r2SCAN+D3(BJ) predicts that 2H-Se2V [P6_3/mmc] has a calculated electronic band gap of 0.17 eV.

hybrid DFT (HSE06) gives RhZnCu4 [F-43m] (on the lattice of RhAuCu4) a calculated electronic band gap of 0.00 eV.

DFT-PBEsol gives CoLaY [Immm] (+0.8% uniaxial deformation along [100]) a calculated electronic band gap of 0.00 eV.

DFT-PBEsol predicts that BaFGeSc [P4/nmm] has a calculated electronic band gap of 0.54 eV.

DFT (r2SCAN) gives Hf2NSn [R3m] a calculated electronic band gap of 0.00 eV.

hybrid DFT (HSE06) gives Al7As2Sb5 [R3m] a calculated electronic band gap of 1.11 eV.

DFT (r2SCAN) predicts that Bi5SbWO12 [P1] (+3% biaxial strain in the (010) plane) has a calculated electronic band gap of 2.68 eV.

MS0 gives Cl2FLu [C2/c] (pressure: 12 GPa) a calculated electronic band gap of 5.53 eV.

PBEsol+SOC gives AlZr [P4/nmm] a calculated electronic band gap of 0.00 eV. Experiment gives AlZr (Cmcm) a band gap of 0 eV (metallic, no gap).

SOGGA predicts that Cu2Pd [C2/m] (+2.4% uniaxial deformation along [100]) has a calculated electronic band gap of 0.00 eV.

PBEsol0 gives HfSSe3Sn [Cm] a calculated electronic band gap of 1.85 eV.

LAK gives ordered Cd0.8Zn0.2Se0.4Te0.6 [R3m] (using the Hg4ZnSe2Te3 cell parameters) a calculated electronic band gap of 0.72 eV.

DFT-PBEsol predicts that Pb2CdSn2S5 [R-3m] (-0.75% biaxial strain in the (0001) plane) has a calculated electronic band gap of 0.00 eV.

r2SCAN+D3(BJ) predicts that Al4RuY5 [P4/mmm] has a calculated electronic band gap of 0.00 eV.

hybrid DFT (HSE06) predicts that In4AlN2P3 [R3m] has a calculated electronic band gap of 0.00 eV.

hybrid DFT (HSE06) predicts that F2Mn2OS2Sr2 [I4/mmm] has a calculated electronic band gap of 2.82 eV.

GW (G0W0@HSE06) predicts that Be3CdTe4 [Pmm2] has a calculated electronic band gap of 2.84 eV.

DFT (LDA) predicts that Ti6AgGe [P-6m2] (on the lattice of Ti6AgSn) has a calculated electronic band gap of 0.00 eV.

DFT (r2SCAN) predicts that Br2CaCl4SbTl [C2] has a calculated electronic band gap of 3.21 eV.

DFT-PBEsol predicts that Co4GeMn3 [I4/mmm] (+1.6% biaxial strain parallel to (100), zero out-of-plane strain) has a calculated electronic band gap of 0.00 eV.

hybrid DFT (HSE06) gives Ba2Bi3PZn4 [C222] (+3% biaxial strain parallel to (001), zero out-of-plane strain) a calculated electronic band gap of 0.00 eV.

M08-HX predicts that C4Si3Ti [P3m1] (+1.6% uniaxial deformation along [1-100]) has a calculated electronic band gap of 3.75 eV.

hybrid DFT (HSE06) gives ordered Hf0.25Zr0.75C [Cm] (using the HfZr3B4 cell parameters) a calculated electronic band gap of 0.00 eV.

hybrid DFT (HSE06) gives Ba8OP4S [C2/m] a calculated electronic band gap of 1.70 eV.